First-principles data

r²SCAN+rVV10 predicts that the etch step (*Ge)3Ge(CH3) + HF(g) → (*Ge)2GeF(CH3) + *GeH (HF breaking the Ge-Ge back bond) on Ge(111) with one H on each top Ge atom (1.25 nm² supercell) has a change in zero-point energy from the adsorbed state to the transition state of -0.10 eV, a zero-point energy correction to the transition-state energy, relative to the separated reactants of -0.05 eV, a zero-point energy correction to the pre-reaction adsorption energy of 0.05 eV and a reaction ZPE change, ΔZPE_rxn (product minus separated reactants) of 0.02 eV.
r²SCAN+rVV10 predicts that a 5-atom Ti cluster on bare CoSi2(111), ending in a Si-Co-Si trilayer (lowest form found, unreacted with the surface) (remark: this method missed its lab check; a larger cell may hold a lower, longer shape; the flat form may be barely stable, or a saddle; the flat form isn't level) has an E$_{b}$/n relative to isolated adatoms (positive = attractive) of -1.31 eV, an E$_{detach}$ (one atom to an isolated adatom) of -2.42 eV, an E/atom above the bulk metal of -0.29 eV and a cohesive energy per atom of the adsorbed cluster, including its bonding to the surface, vs. free atoms (positive = bound) of 5.16 eV.
r²SCAN+rVV10 predicts that the (-201) surface of β (C2/m) Ga2O3 (μ$_{H2O}$ − E$_{H2O}$(gas) = -1.0 eV at 0 K, lowest-energy termination among those considered) (remark: this method missed its lab check) has an excess surface energy of 0.81 J/m^2.
hybrid DFT (HSE06) predicts that the Cl$_{O}$-V$_{O}$ complex in α-quartz germanium dioxide (in the energetically most favorable arrangement on its migration route) (remark: the pair may not be bound; a rival form or path lies close; depends on the cell's size; not checked against measurements) has a charge-state +3 relaxation volume, Fermi level pinned to the valence band edge of -8.9 Å3 and a relaxation volume ΔV$_{rel}$ of the +3 charge state, Fermi energy at the conduction band edge of 18.1 Å3.
hybrid DFT (HSE06) gives the Mg$_{Ga}$-V$_{Ga}$ complex in gallium nitride (GaN) (net spin moment: 2 μB for charge 0, 3 μB for charge -1, metastable defect configuration for charge 0) (remark: may be a broken-symmetry spin state; the spin is unsure; the carrier's state changes on the way, so the curve is extrapolated; the carrier changes its orbital on the way; such barriers missed their lab check, and real ones can be far lower) a Marcus electron-capture barrier, q = 0 of 1.56 eV.
DFT (r2SCAN) predicts that an O atom (neighbours Ga at 1.82 Å (which has 4 O), Ga at 1.84 Å (4 O); 3.78 Å from the defect) at an O vacancy (charge 0; the missing O was bonded to 2 In and 1 Ga; nearest metals In at 1.6 Å, Ga at 1.8 Å, In at 2.7 Å, Ga at 3.0 Å and Ga at 3.3 Å) in non-crystalline In-Ga oxide of metal composition In:Ga = 1:2 (remark: such values missed their lab check; a learned potential made the glass) has a ¹⁷O quadrupolar coupling constant C_Q of 4.18 MHz and a quadrupolar asymmetry of 0.86.
ωB97M-V/SMD//B3LYP-D4 with no outer waters gives the monoanion [Au(C$_{5}$H$_{7}$O$_{2}$)(OH)]⁻ in water solution (linear, singlet, ligand bound by 1 C; ligand, in any protonation state: acetylacetonate) an IAO-derived charge on the gold atom of 0.45 e, an intrinsic atomic orbital charge on the acetylacetonate ligand of -0.72 e, a partial charge on the hydroxide ligand from intrinsic atomic orbital analysis of -0.73 e and a most positive IAO partial charge among the hydrogen atoms of 0.373 e.
hybrid DFT (HSE06) gives the Be$_{C}$ defect in 4H-silicon carbide (4H polytype, charge +3, spin 1/2, on the quasi-cubic site of C, about C1 symmetry, nucleus: C with 4 Si at 1.85 to 1.89 Å, 1.85 Å from the atom with the most spin) an isotropic HFCC for ¹³C of 19.3 MHz, an axial component b of the carbon-13 hyperfine tensor (A∥ = a + 2b) of 4.12 MHz, a spin-up minus spin-down electron count in the atom's Voronoi cell of 0.042 electrons, a s-orbital spin population in the atom's PAW sphere of 0.003 electrons and a PAW-sphere p spin population of the atom of 0.019 electrons.
r²SCAN ΔSCF on r²SCAN+rVV10 geometries predicts that a C atom (in a molecule with no bond to the surface; bonded to 2 H and 2 C; one of 2 alike) of intact adsorbed (benzene)(1,3-cyclohexadiene)ruthenium on hydroxylated α-Al$_{2}$O$_{3}$(0001) termination with 15.3 μ-OH/nm² (0.73 nm⁻² coverage) (remark: its lab check passed, but had no case like this) has a C 1s core ionization energy (relative to the vacuum level of the surface with no adsorbate, calibrated using one experimental peak) of 289.02 eV.
HISS + transition-state theory with a kT/h prefactor predicts that an O-vacancy defect near the SiO$_{2}$–4H-SiC(11$\bar{2}$0) interface (1.2 Å into the amorphous SiO2 from interface 1, total charge 0, reaction: Si-Si + H2 → Si-H + H-Si) (remark: one path at one site in one model; not checked against measurements) has a base-10 logarithm of the zero-point-corrected forward rate in s⁻¹ at 125 °C of -9.7, a base-10 logarithm of the zero-point-corrected forward rate in s⁻¹ at 400 °C of -0.2, a zero-point-corrected log10 of the reverse reaction rate in s⁻¹ at 125 °C of -16.1 and a zero-point-corrected log10 of the reverse reaction rate in s⁻¹ at 400 °C of -4.0.
PBEsol on HSE06 geometries gives the Mn$_{Hf}$ defect in ordered Hf$_{0.5}$Zr$_{0.5}$O$_{2}$ (Pc) (polar orthorhombic phase, Hf and Zr in alternate (001) planes, charge -1, spin 2, about C1 symmetry, nucleus: O with 2 Zr at 1.97 to 2.09 Å and 1 Mn at 2.12 Å, 2.12 Å from the atom with the most spin) a Fermi contact hyperfine coupling a$_{iso}$ of ¹⁷O of -13.3 MHz, an A$_{dip}$(¹⁷O) (A∥ = A$_{iso}$ + 2A_dip) of -2.70 MHz, a C$_{Q}$(¹⁷O) of 1.21 MHz and a spin-up minus spin-down electron count in the atom's Voronoi cell of 0.095 electrons.
DFT (PBEsol) predicts that the band of the W-O stretch of O bonded to Hf and three W (the 3rd highest in wavenumber of 3 such; one mode per cell) at the reacting site after the step HfCl4 → HfCl3* + Cl* on W(110) with 0.5 ML O in threefold hollows, (2×1) (1.1 nm² surface cell) (remark: the product may have lower forms) has an average length of the stretching bonds of 2.261 Å.